DFT results

| Formula | Symmetry | Case | Method | Lattice thermal conductivity in its best direction at 300 K by the Boltzmann equation in r2SCAN [W/(m K)] | Mean lattice thermal conductivity with one isotope of each element at 300 K by the Boltzmann equation in r2SCAN [W/(m K)] | Share of the heat-carrying phonons' scattering that is by four-phonon collisions at 300 K by the Boltzmann equation in r2SCAN [%] | Free path beyond which half of the heat is carried at 300 K by the Boltzmann equation in r2SCAN [nm] | Lattice thermal conductivity along a at 300 K by the Boltzmann equation in r2SCAN [W/(m K)] | Lattice thermal conductivity along b at 300 K by the Boltzmann equation in r2SCAN [W/(m K)] |
|---|---|---|---|---|---|---|---|---|---|
| tantalum niobium oxide (Ta5Nb3O12) | No. 146 | temperature: 300, grain: 50 | r2SCAN | 14.36 | 12.96 | 1.6 | 147.6 | 12.25 | 12.25 |
| barium platinum phosphide (Ba4PtP2) | No. 122 | temperature: 300 | r²SCAN+rVV10 | 1.25 | 1.17 | 9.6 | 22.6 | 1.12 | 1.12 |